Calculated properties

We ran r2SCAN ΔSCF on an O atom (neighbours Ga at 1.87 Å (which has 4 O), Zn at 2.07 Å (2 O), In at 2.16 Å (5 O), Zn at 2.17 Å (4 O); 3.56 Å from the defect) at an O vacancy holding one H (charge -1; as H on metal; the missing O was bonded to 1 Ga and 2 Zn; nearest metals Zn at 1.9 Å, Ga at 2.0 Å, Zn at 2.1 Å, Ga at 2.6 Å and Zn at 2.9 Å) in amorphous InGaZnO4 (remark: not checked against measurements; a learned potential made the glass; metals trap two of the electrons, and in HSE06 such forms are almost never as stable as charge +1; includes a lasting rearrangement of the glass; without the cell's charged background, about 0.2 eV higher per unit of positive charge) and found that its O 1s BE shift vs. mean O BE of the defect-free film is 0.42 eV.